r²SCAN+SOC gives the Au2Cu3InSn6 (11-20) surface in No. 148 (11.2 Å film) a computed band gap Eg of 0.00 eV.
DFT-LDA gives the LaScGa2 (110) surface in No. 225 (10.0 Å film) a computed band gap Eg of 0.00 eV.
PBEsol+D3(BJ) predicts that the (100) surface of MgGa2Al2 in I4/mmm (10.3 Å film) has a computed band gap Eg of 0.00 eV.
HSE predicts that a (010) thin film of Cd2HgTe3 (about 14 Å thick ({110} on the underlying cubic axes), with S for the outermost Te) has a computed band gap Eg of 1.32 eV.
HISS predicts that the ZrIr (001) surface in No. 63 (6.5 Å film) has a computed band gap Eg of 0.00 eV.
HSE gives the (100) surface of YSc2N3 in Pmmn (4.9 Å film) a computed band gap Eg of 0.17 eV.
GGA-PBEsol predicts that Ga4Al2PAs5 in R3 has a computed band gap Eg of 0.79 eV.
r²SCAN+SOC predicts that the Cs2PbCl2Br2 (001) surface in No. 139 (8.9 Å film) has a computed band gap Eg of 2.01 eV.